| Formula | Space group | Case | Functional | Result |
|---|---|---|---|---|
| NaAgAl2F8 | Amm2 | - | a fit to the RPA's screening (on r2SCAN's bands) | inverse screening length 1.44 Å⁻¹ |
| CdBe3Se4 | Pmn21 | (230) surface | r2SCAN+rVV10 | surface energy 0.54 J/m^2 |
| Mo2SiS6 | Cmm2, no. 35 | Ta incorporated on the Mo sublattice | the study of a defect in HSE06 (with r2SCAN+rVV10's lattice and size correction) | HSE06 acceptor ionisation energy of the defect, measured from the top of the valence band 0.45 eV; deepest defect energy level above the VBM or below the CBM, whichever is closer (DFT-HSE06) 0.45 eV |
| MgAl2GeN4 | I-42m | (103) surface | r2SCAN | surface energy 2.61 J/m^2 |